First-principles data

## TiO2 (Pnma, orthorhombic), (010)-oriented surface, 3.7 Å thick
HSE06 results
E_vac − E_VBM: 8.91 eV
experiment: TiO2 (phase not stated): ionisation energy 7.3 eV

## B2NP (R3m), neutral B-on-N antisite, 28-atom cell, from the pure elements
LDA results
remark: doubtful: it includes the strain energy of another functional's geometry
E_form: 2.84 eV

## perovskite CaMnO3 (Pnma, orthorhombic), (100)-oriented surface, 5.4 Å thick
MACE-MPA-0 (machine-learned potential) results
remark: not the ground state
surface energy: 0.94 J/m²

## Sc4PdPt3Sb4 (P-43m)
r2SCAN results
effective mass of electrons: 0.95 m_0

## Mg3Zn2O5 (I4/mmm, tetragonal), (110)-oriented surface, 6.4 Å thick
PBE results
E_vac − E_VBM: 5.05 eV

## vacancy-ordered double perovskite Cs2TeCl6, (111)-oriented surface, 12.1 Å thick
r2SCAN results
E_vac − E_VBM: 6.24 eV

## TaNb3As2P2 (Pmm2, orthorhombic)
r2SCAN+rVV10 results
remark: doubtful: it includes the strain energy of another functional's geometry
formation enthalpy: -0.91 eV/atom

## BAlAsBi (R3m, rhombohedral), (11-20)-oriented surface, 5.9 Å thick
LDA results
remark: doubtful: the gap is so narrow that the bands may be crossed or inverted
calculated minimum direct band gap: 0.144 eV